At the r2SCAN level, Hf3Zr2C2N3 in Cm shows a density of electronic states g(E) within roughly 0.4 eV on either side of the Fermi level of 0.221 states/eV per atom. At the PBE level, cubic Cd₄Se₃S in Pm3̄m (remark: doubtful) shows a density of electronic states g(E) within roughly 0.4 eV on either side of the Fermi level of 0.145 states/eV per atom. According to r2SCAN, carbon-site boron in rhombohedral Mo₃CP₂ in R32 (1 in 4) has a density of electronic states g(E) within roughly 0.4 eV on either side of the Fermi level of 0.409 states/eV per atom. According to r2SCAN+D3(BJ), selenium-site tellurium (next to 2 Nb and 1 W) in triclinic NbWS₃Se in P1 (1 in 4) has a density of electronic states g(E) within roughly 0.4 eV on either side of the Fermi level of 0.400 states/eV per atom. According to PBE+D3(BJ), a neutral vacancy on the yttrium sublattice in monoclinic YCI in C2/m (24-atom cell) has a density of electronic states g(E) within roughly 0.4 eV on either side of the Fermi level of 0.216 states/eV per atom. According to PBE, tetragonal RhCuAl₂ in P4/mmm has a density of electronic states g(E) within roughly 0.4 eV on either side of the Fermi level of 0.332 states/eV per atom. According to PBEsol, orthorhombic PtGe₂ in Pnnm has a density of electronic states g(E) within roughly 0.4 eV on either side of the Fermi level of 0.359 states/eV per atom. According to LDA, cobalt-site copper (next to 4 Co, 4 Ni and 4 Pt) in tetragonal FeCo₃PtNi₃ in P4̄m2 (1 in 12) has a density of electronic states g(E) within roughly 0.4 eV on either side of the Fermi level of 1.157 states/eV per atom, a spin polarization near E_F of -48.07 %, a total spin moment per cell of 37.26 Bohr magnetons and a largest atomic spin magnetic moment of 2.595 Bohr magnetons. According to RPBE, rhombohedral MnIr₃Si₄ in R3 has a density of electronic states g(E) within roughly 0.4 eV on either side of the Fermi level of 0.436 states/eV per atom, a spin polarization near E_F of -43.19 % and a largest atomic spin magnetic moment of 1.720 Bohr magnetons. According to BLYP, trigonal Mo₃CrN₄ in P3̄m1 has a density of electronic states g(E) within roughly 0.4 eV on either side of the Fermi level of 0.514 states/eV per atom. According to PBEsol+D3(BJ), monoclinic Si₅C₃ in Pm has a density of electronic states g(E) within roughly 0.4 eV on either side of the Fermi level of 0.145 states/eV per atom. At the PBE level, rhombohedral Fe₂Co₂PdPtMn₂ in R3m shows a density of electronic states g(E) within roughly 0.4 eV on either side of the Fermi level of 0.932 states/eV per atom, a spin polarization near E_F of -29.72 % and a largest atomic spin magnetic moment of 3.406 Bohr magnetons. At the PBE level, silicon-site cobalt (site 6 of 9) in monoclinic SnGeCSi₉ in Cm (3.7% Co) shows a density of electronic states g(E) within roughly 0.4 eV on either side of the Fermi level of 0.188 states/eV per atom. At the PBEsol level, 211 MAX phase Nb₂AlC shows a density of electronic states g(E) within roughly 0.4 eV on either side of the Fermi level of 0.384 states/eV per atom. According to PBEsol, germanium-site antimony in rhombohedral GeSi₇ in R3 (1 in 4) (remark: doubtful) has a density of electronic states g(E) within roughly 0.4 eV on either side of the Fermi level of 0.193 states/eV per atom. According to PBEsol, orthorhombic PbSiGeC in I2₁2₁2₁ has a density of electronic states g(E) within roughly 0.4 eV on either side of the Fermi level of 0.140 states/eV per atom and a mixing enthalpy with respect to P4̄m2 PbSiGe₂ and P4̄m2 PbSiC₂ of 104.1 meV per atom.